First-principles data

Crystal; Space group; System; Method; Result
Ir4PtAl5(110) slab; #123; 6.2 Å thick layer; r²SCAN; electron work function 5.05 eV
CdRhF6; #148; -; B3PW91; "theoretical HOMO-LUMO gap 2.304 eV; highest spin moment of any atom 0.776 μ_B"
IrRhZnSn; F-43m; (110) surface, 8.8 Å film; DFT-LDA; density of states within about 0.2 eV of the Fermi energy 0.579 states/eV per atom
Sc5Si3; #193; point defect Ca_Sc (8-fold site), 1/30 substitution; GGA-PBEsol; substitution energy 1.30 eV